Computed values

SevenNet-l3i5 (machine-learned potential) gives Nb₅MoCu₄ [P4/mmm] an energy of formation of 0.13 eV per atom.
MACE-MPA-0 (machine-learned potential) gives Ba4AsI5 [Immm] an energy of formation of -1.76 eV per atom.
r²SCAN+rVV10 gives CaAl₂Te₄ [I422] an energy of formation of -0.90 eV per atom.
PBEsol gives NpN [P6₃/mmc] an energy of formation of -0.75 eV per atom. When NpN (Fm-3m) is measured, the formation enthalpy is -305 kJ/mol (298.15 K, assessed value, from vaporisation data near 2000 K, vapour pressure measurements).
rev-vdW-DF2 gives Hf4WSe5Te5 [P3m1] an energy of formation of -0.84 eV per atom.
r²SCAN+D3(BJ) gives Bi₂Sb₂Se₃Te₃ [P2/m] an energy of formation of -0.25 eV per atom.
vdW-DF2 gives LaCr₂SiGeC [P4mm] an energy of formation of -0.28 eV per atom.
LDA predicts that Na₃VTe₄ [P4̄3m] (remark: doubtful: it includes the strain energy of another functional's geometry) has an energy of formation of -0.40 eV per atom.
PBEsol predicts that YAgCuSn [F4̄3m] has an energy of formation of -0.38 eV per atom.
PET-OMAD-S+D3(BJ) (machine-learned potential) predicts that Zn₈SSe₂Te₅ [Pmm2] has an energy of formation of -0.43 eV per atom.
WC predicts that Zn₆S₅Te [R3] has an energy of formation of -0.70 eV per atom.
rev-vdW-DF2 predicts that stannite-type Cu₂HgSnS₄ (remark: doubtful: it includes the strain energy of another functional's geometry) has an energy of formation of -0.38 eV per atom.
r²SCAN predicts that InScN2 [P3m1] has an energy of formation of -1.03 eV per atom.
LDA predicts that Mo3VSe4Te4 [Pm] (remark: doubtful: it includes the strain energy of another functional's geometry) has an energy of formation of -0.47 eV per atom.
PBEsol gives Zn₃Cu₃S₅Se [P1] an energy of formation of -0.44 eV per atom.
MS2 predicts that ScAg₃As₂O₈ [C2/m] (remark: doubtful: it includes the strain energy of another functional's geometry) has an energy of formation of -1.38 eV per atom.